Calculated properties

crystal	system	functional	remark	net s spin on the atom (in its PAW sphere) [electrons]	net p spin on the atom (in its PAW sphere) [electrons]	net d spin on the atom (in its PAW sphere) [electrons]
amorphous Ga-Zn oxide (Ga:Zn = 5:1)	Ga atom (neighbours O at 1.78, 1.85, 1.85 and 1.88 Å; nearest metal Zn at 2.99 Å; 3.89 Å from the defect) at an O vacancy (charge +1; the missing O was bonded to 3 Ga; nearest metals Ga at 1.6 Å, Ga at 2.0 Å, Ga at 2.1 Å, Zn at 3.1 Å and Ga at 3.1 Å)	LAK on r2SCAN geometries	a learned potential made the glass; this form is never the stable one in HSE06	0.002	0.002	0.001
a-InGaZnO$_4$ (cooling rate 3 K/ps)	In atom (neighbours O at 2.04, 2.11, 2.20 and 2.27 Å; nearest metal In at 3.09 Å; 2.08 Å from the defect) with the most spin in its sphere at an O vacancy (charge +1; the missing O was bonded to 3 In; nearest metals In at 2.1 Å, In at 2.2 Å, In at 2.3 Å, Zn at 2.9 Å and Ga at 3.4 Å)	HSE06 on r2SCAN geometries	a learned potential made the glass; this form is never the stable one in HSE06	0.097	0.046	0.008